DFT results

* amorphous mixed oxide of indium, gallium and zinc in the atomic proportions 3:1:1, O atom (bonded to 2 In, 1 Ga and 1 Zn; 2.76 Å from the defect) at an O vacancy (charge +2; the missing O was bonded to 2 In and 2 Zn; nearest metals Zn at 2.2 Å, In at 2.4 Å, In at 2.5 Å, Zn at 2.7 Å and Ga at 3.4 Å): LAK on r2SCAN geometries (remark: such values missed their lab check; a learned potential made the glass) quadrupole coupling C_Q of ¹⁷O 2.77 MHz
* subsurface H migration toward the (111) surface of Cu, the most weakly bound atom of an adsorbed layer of 15.8 H atoms/nm² (8 per cell), with the others left on the surface, from its most stable site 2.15 to 4.3 Å deep to that up to 2.15 Å deep, no tunneling: r2SCAN+rVV10 + harmonic transition-state theory on rescaled rev-vdW-DF2 geometries and vibrations (remark: not checked against measurements; the saddle leads to a state with another adatom moved) log10 of the rate constant in s⁻¹ (200 °C) 10.4, log10 of the rate constant in s⁻¹ (300 °C) 10.9, log10 of the rate constant in s⁻¹ (400 °C) 11.2
* cyclo[C(CH3)CH2CH2CH2CH]* → cyclo[C(CH3)CH2CH2CHCH]* + H* on the Sc/Si-terminated ScSi(010) surface (axes c < a < b): RPBE//rev-vdW-DF2 (remark: the program warned about an electronic state; the reactant is unbound in this method, so this means little) activation barrier from the adsorbed reactant 0.88 eV
* Cu3Au-type Ir3Sc, cell and coordinates from the r²SCAN meta-GGA: PBEsol + Boltzmann transport with a constant mean free path (remark: not checked against measurements) transverse orbital magnetoresistance Δρ/ρ (averaged over three axes, with field times mean free path at 100 T nm) 1.1 %, transverse orbital magnetoresistance Δρ/ρ (averaged over three axes, with field times mean free path at 1000 T nm) 33 %, longitudinal orbital magnetoresistance Δρ/ρ (averaged over three axes, with field times mean free path at 100 T nm) 0.57 %, longitudinal orbital magnetoresistance Δρ/ρ (averaged over three axes, with field times mean free path at 1000 T nm) 11 %
* adsorbed HCOOH on Rh(111) with preadsorbed CH2CHCH2 at 3.0 per nm², slab cell with a surface area of 1.01 nm²: RPBE//rev-vdW-DF2 (remark: the same calculation in rev-vdW-DF2 missed its lab check on clean surfaces; an adsorbed state may be short-lived) change in adsorption energy from the clean surface (positive if weaker) 0.55 eV
* formation of Ir* and F* from IrF* on the Ir(211) surface with O preadsorbed at an areal density of 11.0 nm⁻², slab cell with a surface area of 1.09 nm²: rev-vdW-DF2 (remark: the barrier may be too high, as the path starts above the reactants' lowest state; the layer rearranges into a higher form than its reference, and a lower one may exist; the search may have missed a lower arrangement of the layer) Ir-F distance in the transition state (breaking bond) 2.91 Å, magnitude of the transition state's imaginary frequency (rigid slab) 79 cm-1, net Bader charge on the adsorbate in the transition state 0.24 e, zero-point correction to the forward barrier 0.00 eV
* gaseous HfHCl, name: chlorohydridohafnium: r2SCAN-D4//ωB97X-D3(BJ) (remark: not checked against measurements) vertical ionization energy 7.63 eV, adiabatic ionization energy 7.12 eV, vertical electron affinity 0.80 eV, adiabatic electron affinity 0.90 eV, anion vertical detachment energy 1.14 eV
* AlBrI3 surface species on an Al3Ti(110) slab with aluminum termination: rev-vdW-DF2 shortest bond from adsorbate I to surface Al 2.91 Å, Al-Br bond length within the adsorbate 2.27 Å, longest Al-I bond length within the adsorbate 2.62 Å
* reaction 1.321 MoSi2(s) + MoCl5(g) → 0.4643 Mo5Si3(s) + 5/4 SiCl4(g): optB88-vdW//rev-vdW-DF2 (remark: this method missed its lab check, putting depositions too far uphill) electronic reaction energy -2.62 eV, reaction free energy with each gas at 1 bar (200 °C) -2.69 eV, reaction free energy with each gas at 1 bar (300 °C) -2.71 eV, reaction free energy with each gas at 1 bar (400 °C) -2.72 eV
* interstitial N at the metastable form of the coincidence interface of Al3Sc(111) with N-terminated wurtzite AlN(000-1), 1.16 nm² of interface per solute atom, surface cell ratio 4:13, relative rotation 13.9°, residual AlN strain 3.2% / 3.2%: PBEsol (remark: the same calculation in r2SCAN missed its lab check; an idealized interface, with no sites tried inside the AlN; the clean interface may be only metastable; the fracture surfaces are metastable; the conductor would break within itself first) Rice-Wang change in the work of separation per solute atom (negative if embrittling) (solute on the Al3Sc fracture surface) 0.26 eV
* gaseous ZnMe2(NH3), name: amminedimethylzinc: B2GP-PLYP-D3(BJ)//ωB97X-D3(BJ) (remark: not checked against measurements) vertical ionization energy 8.55 eV, adiabatic ionization energy 7.66 eV
* zinc blende GaP, Fe_i, chemical potentials referenced to the elemental phases: r2SCAN with HSE06 band edges (remark: a lower state may be missing; not checked against measurements) formation energy with Fermi level in mid gap 2.50 eV, most stable charge with Fermi level in mid gap 1 e